r2SCAN run on OSiTi3 [Cmcm], As-for-Si substitution, 1 of 6 replaced finished: substitution energy E_sub = -0.35 eV
vdW-DF-C09 run on CaIrLaSr2 [P4/mmm], Au-for-Ir substitution, 1 of 6 replaced (remark: doubtful: it includes the strain energy of another functional's geometry) finished: substitution energy E_sub = -0.28 eV
PET-OMat-S (machine-learned potential) run on MoSe3Te5W3 [P3m1], Bi-for-W substitution (next to 6 Se), 1 of 9 replaced (remark: doubtful: it includes the strain energy of another functional's geometry) finished: substitution energy E_sub = 2.73 eV
r2SCAN run on AgCNO [P21/m], As-for-N substitution, 1 of 8 replaced (remark: doubtful: it includes the strain energy of another functional's geometry) finished: substitution energy E_sub = 1.30 eV
PBEsol run on TiV7 [R-3m], Mo-for-Ti substitution, 1 of 4 replaced finished: substitution energy E_sub = -0.66 eV
MACE-MPA-0 (machine-learned potential) run on Cr3C2 [Cmcm], Sn substituting for Cr (site 1 of 2), 1 in 18 finished: substitution energy E_sub = 4.57 eV
PBEsol run on ordered Mg0.75Hg0.25Te [P-43m], Ga-for-Hg substitution, 1 of 4 replaced finished: substitution energy E_sub = 0.44 eV
optB88-vdW run on Al10Cu2MoW3 [P4/mmm], Pb-for-Al substitution (next to 6 Al, 2 Cu, 1 Mo and 3 W), 1 of 20 replaced (remark: doubtful: it includes the strain energy of another functional's geometry) finished: substitution energy E_sub = 2.80 eV
r2SCAN+D3(BJ)-ATM run on D022 VPt3 [I4/mmm], Zr substituting for Pt (site 2 of 2), 1 in 27 finished: substitution energy E_sub = -1.39 eV
HSE06 run on Co2GaZr5 [I4/mcm], Li-for-Ga substitution, 1 of 4 replaced (remark: doubtful: it includes the strain energy of another functional's geometry) finished: substitution energy E_sub = 2.17 eV
r2SCAN+D3(BJ)-ATM+SOC run on Al5BaInSr4 [P-6m2], Ga-for-Al substitution (3-fold site), 1 of 20 replaced finished: substitution energy E_sub = -0.55 eV
LDA run on Sb2Se2Te [R3m], Cl-for-Te substitution, 1 of 7 replaced finished: substitution energy E_sub = -0.36 eV
r2SCAN run on Au2Ti [I4/mmm], Ta-for-Ti substitution, 1 of 9 replaced finished: substitution energy E_sub = 1.36 eV
PET-OMat-S (machine-learned potential) run on CaMo2Ge2C [P4/mmm], B substituting for C, 1 in 4 finished: substitution energy E_sub = -0.06 eV
PBEsol run on Ag3Al2InSe6 [I-4], Cd-for-Al substitution (site 3 of 3), 1 of 4 replaced finished: substitution energy E_sub = 1.58 eV
HSE06 run on AgScSrTe3 [P21/m], Cu-for-Ag substitution, 1 of 4 replaced finished: substitution energy E_sub = -0.04 eV
HSE06 run on D019 Ir3W, In-for-W substitution, 1 of 6 replaced finished: substitution energy E_sub = 0.68 eV
PBEsol run on Ge6Sn [P-1], Al-for-Sn substitution, 1 of 4 replaced finished: substitution energy E_sub = 0.10 eV
WC run on HfO3Pb [P-1], N-for-O substitution (next to 3 Hf), 1 of 18 replaced (remark: doubtful: it includes the strain energy of another functional's geometry) finished: substitution energy E_sub = 4.73 eV
MS-PBEl run on FNa3Te [Pm-3m], S-for-Te substitution, 1 of 8 replaced (remark: doubtful: it includes the strain energy of another functional's geometry) finished: substitution energy E_sub = 0.05 eV
r2SCAN+rVV10 run on hP12-B2W [P63/mmc], Sn-for-W substitution, 1 of 16 replaced finished: substitution energy E_sub = 5.48 eV
PBEsol run on Hg4S2SeTe [I-42m], As-for-Te substitution, 1 of 4 replaced finished: substitution energy E_sub = 0.89 eV
r2SCAN run on FeNi9Pt2 [P4/mmm], Ga-for-Pt substitution, 1 of 8 replaced finished: substitution energy E_sub = -0.63 eV
r2SCAN run on CsCl-type CoFe, Bi-for-Fe substitution, 1 of 16 replaced finished: substitution energy E_sub = 2.89 eV